Q: What does DFT-PBEsol give for the Nd-Au-Pb compound NdAuPb [P6<sub>3</sub>mc]?
A: The mean density of states in a window of roughly ±0.2 eV centred on E<sub>F</sub> is 2.120 states/eV per atom, the near-E<sub>F</sub> spin polarization is 85.91 % and the maximum atom-resolved spin moment is 3.099 μ_B.

Q: What does PET-OMat-S (machine-learned potential) give for the titanium niobium nitride Ti<sub>3</sub>NbN<sub>4</sub> [R-3m] (+1.5% biaxial strain in the (0001) plane)?
A: The volume per atom is 10 Å^3/atom.